When the (011) surface of TeS4O14 (space group P21/c) is calculated with r2SCAN+rVV10, the surface formation energy is 0.30 J/m^2.
We ran r2SCAN+rVV10 on the HfNiBi(001) surface (space group Pmma) (spin-unpolarized) and found that its surface formation energy is 0.23 J/m^2.
When the Ge$_3$Se$_4$(201) surface (space group C2/m) is calculated with r2SCAN+rVV10, the surface formation energy is 0.29 J/m^2.
When the Ba$_2$Sb$_2$O$_7$(110) surface (space group Imma) is calculated with r2SCAN+rVV10 (remark: may be polar), the surface formation energy is 1.28 J/m^2.
We ran r2SCAN+rVV10 on the spinel Lu$_2$MgS$_4$(210) surface and found that its surface formation energy is 1.00 J/m^2.
When the (102) surface of ZrTaRu2 (space group P4/mmm) is calculated with r2SCAN, the surface formation energy is 2.03 J/m^2.
When the (010) surface of Ti3WMo2B4 (space group Amm2) is calculated with r2SCAN, the surface formation energy is 3.31 J/m^2.
We ran r2SCAN+rVV10 on the Sb$_5$Se$_8$(100) surface (space group F$\bar{4}$3m) and found that its surface formation energy is 0.21 J/m^2.